Simulation summary

Within DFT-r2SCAN, tetragonal CuPSr (space group P4/nmm, No. 129) is found to have a cell volume per atom of 20.3 Å³ per atom.
triclinic Br<sub>3</sub>HS<sub>3</sub>Zr<sub>2</sub> (space group P1, No. 1) was studied in r2SCAN+rVV10, where its cell volume per atom equals 25.8 Å³ per atom.
Within r2SCAN+rVV10, tetragonal Al<sub>5</sub>GeSb<sub>4</sub> (space group I-4, No. 82) is found to have a cell volume per atom of 28.0 Å³ per atom.
Within DFT-r2SCAN, monoclinic AgNbO<sub>5</sub>Si (space group Cc, No. 9) is found to have a cell volume per atom of 12.7 Å³ per atom.
Within DFT-r2SCAN, Mg2Pt (space group I4/mcm) is found to have a cell volume per atom of 18.7 Å³ per atom.
Within DFT-r2SCAN, hexagonal OSSrZn (space group P6<sub>3</sub>mc, No. 186) is found to have a cell volume per atom of 19.2 Å³ per atom.
tetragonal CO<sub>4</sub>Ti<sub>8</sub> (space group P-4m2, No. 115) was studied in r2SCAN+rVV10, where its cell volume per atom equals 11.4 Å³ per atom.
Within r2SCAN+rVV10, Ba4Bi3Po5 (space group P-3m1) is found to have a cell volume per atom of 41.8 Å³ per atom.
monoclinic Cl<sub>4</sub>OSi<sub>4</sub> (space group P2/m, No. 10) was studied in r2SCAN+D4, where its cell volume per atom equals 25.1 Å³ per atom.
SrCu4Se4 (space group P-3m1) was studied in DFT-r2SCAN, where its cell volume per atom equals 20.1 Å³ per atom.
Within DFT (LDA), orthorhombic Au<sub>3</sub>K<sub>2</sub>Tl (space group Pmma, No. 51) is found to have a cell volume per atom of 26.1 Å³ per atom.
orthorhombic InSr<sub>2</sub>Tl<sub>5</sub> (space group Amm2, No. 38) was studied in DFT-PBEsol, where its cell volume per atom equals 28.8 Å³ per atom.
Within r2SCAN+rVV10, cubic CaLi<sub>2</sub>Pb (space group Fm-3m, No. 225) is found to have a cell volume per atom of 21.1 Å³ per atom.
monoclinic ILaO<sub>6</sub>Th (space group Pc, No. 7) was studied in r2SCAN+D4, where its cell volume per atom equals 14.9 Å³ per atom.
Within DFT-r2SCAN, cubic Bi<sub>4</sub>SrTe<sub>3</sub> (space group Pm-3m, No. 221) is found to have a cell volume per atom of 35.0 Å³ per atom.
Within r2SCAN+rVV10, trigonal AgBr<sub>4</sub>Cl<sub>2</sub>Cs<sub>2</sub>Ge (space group P-3m1, No. 164) is found to have a cell volume per atom of 31.0 Å³ per atom.